Simulation summary

Crystal & Space group & System & Functional & Remark & Result \\
\hline
Cu2O(100) with a bridging OH density of 5.6 nm⁻², as a model of the native oxide on Cu & - & reaction O-H* + MoF6 → O-MoF5* + HF, supercell area 1.43 nm², p_gas = 10 Pa & transition-state theory on HSE06-D3(BJ)//r2SCAN+rVV10 & r2SCAN+rVV10 missed its lab check on sticking probabilities; a spin crossing wasn't calculated & log10 of the reaction probability at 250 °C 0.0 \\
clean (111) surface of platinum & - & MoCl5 adsorbed on a full inhibitor layer of trimethoxy(propyl)silane (bound by Si(nPr)(OMe)3 → SiC6H15O3* + ½ H2; 1.8 per nm²), less one molecule per cell,, supercell area 1.67 nm², p_gas = 10 Pa & transition-state theory on optB88-vdW//r2SCAN+rVV10 & not checked against measurements; its electronic state is in doubt; with estimated vibrations & log10(equilibrium coverage) of the molecularly adsorbed species at 400 °C, as a fraction of sites and with reactions neglected 0.0 \\
low-density amorphous InGaZnO4 (4.75 g/cm³) & - & no defects & LAK on r2SCAN geometries & such values missed their lab check; a learned potential made the glass & mean size of the quadrupole coupling C_Q of ⁶⁷Zn (highest of 8 quenched samples) 32.6 MHz; scatter (1σ) of the mean size of the quadrupole coupling C_Q of ⁶⁷Zn (over 8 quenched samples) 2.6 MHz; mean size of the quadrupole coupling C_Q of ⁷¹Ga (mean over 8 quenched samples) 17.5 MHz; mean size of the quadrupole coupling C_Q of ⁷¹Ga (lowest of 8 quenched samples) 16.3 MHz; mean size of the quadrupole coupling C_Q of ⁷¹Ga (highest of 8 quenched samples) 18.7 MHz; scatter (1σ) of the mean size of the quadrupole coupling C_Q of ⁷¹Ga (over 8 quenched samples) 0.9 MHz \\
TiN(111)/orthorhombic Hf0.5Zr0.5O2/TiN(111) stack with 5.6 additional O atoms per nm² & - & O atom (bonded to 3 Ti at 2.03 to 2.64 Å and 2 Hf at 2.14 to 2.27 Å; 2.3 Å from the defect's centre; 1.5 Å into the orthorhombic Hf0.5Zr0.5O2 from the electrode's outer plane that the polarization points towards) at F on O's site (2.0 Å into the orthorhombic Hf0.5Zr0.5O2 from the electrode's outer plane that the polarization points towards) in a stack & PBEsol ΔSCF on r2SCAN geometries & atoms' shifts narrowly missed their lab check; one small model of the interface; the oxide has a head-to-head domain wall; the shift's zero is unsure by a few tenths of an eV & core-level O 1s binding-energy shift (relative to the mean line 3 to 5.5 Å from the metal in the orthorhombic Hf0.5Zr0.5O2 without the defect) -0.45 eV; initial-state part of the O 1s shift (relative to the mean line 3 to 5.5 Å from the metal in the orthorhombic Hf0.5Zr0.5O2 without the defect) -0.02 eV; final-state (screening) part of the O 1s shift (relative to the mean line 3 to 5.5 Å from the metal in the orthorhombic Hf0.5Zr0.5O2 without the defect) -0.43 eV \\
α-quartz SiO2 & P3221 & C on Si's site next to interstitial O, charge 0, C1 symmetry, local vibrational mode: the 2nd highest of 5, in a phonon gap & RPBE at r2SCAN's lattice & its lab check passed, but had no case like this & harmonic vibrational frequency 979 cm-1 \\
Al3Sc & Pm-3m, no. 221 & freestanding nanowire (growth direction [111], diameter 0.46 nm), Al5Sc2 per period, 7 atoms in total & RPBE on rescaled r2SCAN geometries & this method missed its lab check on elements' work functions; partly reconstructed from the ideal cut & work function 3.49 eV \\
reaction Ir(CH2CHCCH2)(Cp)* → Ir(Cp)* + CH2CHCCH2* on Ir(211) & - & - & optB88-vdW//rev-vdW-DF2 & this method puts whole depositions too far uphill & ΔE_rxn (species adsorbed separately) -0.37 eV \\
amorphous oxide with a metal composition of In:Ga:Zn = 1:3:2 & - & Ga atom (neighbours O at 1.82, 1.88 and 1.89 Å; nearest metal Zn at 3.05 Å; 1.66 Å from the defect) with the most spin in its sphere at an O vacancy (charge +1; the missing O was bonded to 2 Ga and 1 Zn; nearest metals Ga at 1.7 Å, Zn at 2.9 Å, Ga at 3.0 Å, Ga at 3.1 Å and Ga at 3.3 Å) & DFT (r2SCAN) & a learned potential made the glass; this form is never the stable one in HSE06 & l = 0 component of the spin population in the atom's PAW augmentation sphere 0.151 electrons; np↑ − np↓ within the atomic PAW sphere 0.126 electrons; atomic d spin population ρd within the PAW radius 0.001 electrons \\